Simulation summary

According to DFT (r2SCAN), hexagonal IrAl3 (P6_3/mmc) (Na3As-type structure, in tension along [2-1-10], other stresses relaxed) (remark: past the first instability in r2SCAN) has a ΔV/V_0 at 20% tensile strain of 12.0 %, a ΔV/V_0 at 22.5% tensile strain of 13.6 %, a ΔV/V_0 at 25% tensile strain of 15.3 % and a ΔV/V_0 at 27.5% tensile strain of 16.9 %.
According to r²SCAN molecular dynamics, the recoil ejection of InF from the surface of amorphous InGaZnO4 slab, bare before 3.4 HF per nm² were added (kick along the outward normal to the group InF as a whole, which has 4 In-O bonds to the surface and whose In lies 1.92 Å below the highest atom, 1.16 nm² cell at 0 K, one trajectory after a recoil of 13.99 eV) (remark: a learned potential made the glass) has a change in potential energy ΔU at t = 11.8 fs of 1.29 eV, a change in potential energy ΔU at t = 23.8 fs of 2.43 eV, a change in potential energy ΔU at t = 37.3 fs of 4.06 eV, a change in potential energy ΔU at t = 53.8 fs of 5.45 eV, a change in potential energy ΔU at t = 70.3 fs of 6.26 eV and a change in potential energy ΔU at t = 92.8 fs of 7.82 eV.
According to PW6B95-D3(BJ)//ωB97X-D3(BJ), gas-phase ligand exchange between InCl3 and SiF4 to form InCl2F and SiClF3 (remark: not checked against measurements; the saddle lies below the separated products; part of the path wasn't followed, so the barrier may be higher) has a ΔH‡(298 K) from separated reactants on the singlet surface of 57.0 kJ/mol.
According to r²SCAN+rVV10//rev-vdW-DF2, the ALD surface step IrCl(CO)3* + Si* → Ir(CO)3* + SiCl* on Ir(111) with 7.8 nm⁻² of preadsorbed Si (1.03 nm² cell) (remark: the same calculation in rev-vdW-DF2 missed its lab check on clean surfaces' barriers; the barrier may be far too high, as the path may not begin at the reactant's lowest pose; only an estimate, as no saddle converged) has an E_TS(covered) − E_TS(clean), both relative to the gas phase of 1.93 eV.
According to r²SCAN+rVV10, an antiparallel-oriented AlSe bilayer (GaSe-type), AbbA-CbbC (sites lettered from the bottom, anions in capitals) has an interlayer separation measured between the facing planes of atoms of 3.375 angstrom, a frequency of the shearing vibration between rigid layers of 13.9 cm^-1 and a wavenumber of the rigid-layer breathing mode of 27.5 cm^-1.
According to PBEsol on HSE06 geometries, the H_{i}-Al_{Ti} associate in rutile TiO2 (P4_2/mnm) (charge +1, spin 1/2, about C1 symmetry, nucleus: O with 2 Ti at 1.85 to 2.06 Å and 1 Al at 1.95 Å, 2.68 Å from the atom with the most spin) has an isotropic hyperfine parameter a for ¹⁷O of -4.70 MHz, an anisotropic part b of the ¹⁷O hyperfine interaction (A∥ = a_iso + 2b) of -5.44 MHz and a Voronoi spin population of the atom of 0.034 electrons.
At the r²SCAN on HSE06 geometries level, the Sn_{As} defect in zinc-blende GaAs (F-43m) (charge 0, spin 1/2, about C1 symmetry, nucleus: As with 4 Ga at 2.45 to 2.47 Å, 4.05 Å from the atom with the most spin) (remark: probably depends on the cell's size; sensitive to the k-mesh) shows a ⁷⁵As nuclear quadrupole coupling constant of 14.7 MHz and a Voronoi spin population of the atom of 0.049 electrons.
According to rev-vdW-DF2, the elementary step NH3* → NH2* + H* on the Ru(10-15) surface precovered by 1.2 chd nm⁻² (1.69 nm² cell, chd: 1,3-cyclohexadiene) (remark: this method missed its lab check on clean surfaces' barriers; any barrier to entering the layer is left out) has an apparent activation barrier, referenced to the gas-phase reactant of -0.17 eV.
According to r²SCAN-D4/SMD//B3LYP-D4, Si-H bond cleavage in SiH(GeH3)(OH)-H (a cluster model of SiGe) by F⁻ in aqueous solution (3 further explicit waters, etchant at 1 mol/L, associative path) (remark: this method missed its lab check; no saddle was found, so a constrained structure stands in for it) has a Gibbs free energy of the first transition state (Si-F bond formation) relative to the separated reactants at 25 °C of 44.4 kJ/mol and a G_rel(TS2) at 25 °C (Si–H bond rupture, isolated reactants = 0) of 70.1 kJ/mol.
According to rev-vdW-DF2, the reaction MoF5(g) + 5/4 SiHCl3(g) + 5/4 H2(g) → Mo(s) + 5/4 SiF4(g) + 15/4 HCl(g) (remark: this method missed its lab check, putting depositions too far uphill) has a ΔE_elec of reaction of -2.79 eV, a free energy change of the reaction at 200 °C, 1 bar of each gas of -3.50 eV, a free energy change of the reaction at 300 °C, 1 bar of each gas of -3.65 eV and a free energy change of the reaction at 400 °C, 1 bar of each gas of -3.80 eV.
According to harmonic transition-state theory on rev-vdW-DF2, the reaction SiHCl3* → SiCl3* + H* on Si-terminated MnP-type RhSi(011) (axes b < a < c) precovered with 3.8 CH2CHCH2 per nm² (1.58 nm² cell) (remark: this method missed its lab check on clean surfaces' barriers; the layer has a lower arrangement that the search missed; the layer rearranges into a higher form than its reference, and a lower one may exist; may be too fast, as any rise to the separated fragments isn't counted; further bonds break past the saddle) has a log10 of the forward rate coefficient in s⁻¹ at 200 °C of 6.3, a log10 of the forward rate coefficient in s⁻¹ at 300 °C of 7.3 and a log10 of the forward rate coefficient in s⁻¹ at 400 °C of 7.9.
At the DD-PBE0 on HSE06 geometries level, the W_{Hf}-Ba_{Hf} associate in baddeleyite-type HfO2 (charge -2, spin 1, about C1 symmetry, nucleus: Hf with 7 O at 2.05 to 2.25 Å, 3.46 Å from the atom with the most spin) shows a Voronoi spin population of the atom of 0.004 electrons.
At the rev-vdW-DF2//r²SCAN+rVV10 level, the reaction O-H* + O-Ta(NtBu)(NMe2)2* → (O)2Ta(NtBu)(NMe2)* + HNMe2 (later ligand exchange; following O-H* + Ta(NtBu)(NMe2)3 → O-Ta(NtBu)(NMe2)2* + HNMe2; the grafted Ta is bonded to one O of the surface) on a-SiO2 (4.1 OH/nm²) (1.45 nm² cell) (remark: r2SCAN+rVV10 missed its lab check on barriers; may be largely strain; one patch of a glass that a learned potential made) shows a reaction barrier of 0.36 eV, a reverse activation barrier E_a,r with respect to the adsorbed products of 0.74 eV and an overall barrier E_b (biggest climb from any state to a downstream state, up to and including desorption) of 0.79 eV.
At the r²SCAN on HSE06 geometries level, Cl on O's site next to Mg on Zr's site in monoclinic ZrO2 (P21/c) (charge -2, spin 1/2, on the O site with 3 Zr at a mean 2.09 Å, about C1 symmetry, nucleus: Zr with 7 O at 2.07 to 2.27 Å, 3.18 Å from the atom with the most spin) shows a Voronoi spin population of the atom of 0.172 electrons.
According to DFT (r2SCAN), a Ga atom (bonded to 4 O; 2.50 Å from the defect) at an O vacancy with one H 2.2 Å away (charge -1; as H on metal; the missing O was bonded to 3 Ga; the metals nearest to the vacant site are Ga at 1.5 Å, Ga at 1.6 Å, Ga at 2.2 Å, In at 3.2 Å and Ga at 3.4 Å) in In-Ga-O in the amorphous phase (In:Ga at. ratio 1:5) (remark: not checked against measurements; a learned potential made the glass; metals trap two of the electrons, and in HSE06 such forms are almost never as stable as charge +1; without the cell's charged background, about 0.2 eV higher per unit of positive charge; with the core hole its sign may differ) has a Ga 1s binding energy shift without final-state effects, relative to the Ga average in the defect-free film of -0.13 eV and an initial-state ΔBE(Ga 1s) vs. the same atom without the defect of -0.09 eV.
At the hybrid DFT (HSE06) level, Hf0.5Zr0.5O2 with the monoclinic P21/c structure and dual cation substitution by Mg (6.25%) and Ta (12.5%) (stress-free, one quasi-random Hf13Zr13Ta4Mg2O64 cell) shows a direction-averaged clamped-strain static permittivity of 18.8, a lowest eigenvalue of the clamped static dielectric tensor of 15.8, a middle principal static relative permittivity at fixed strain of 19.4 and a largest principal static ε_r at constant strain of 21.3.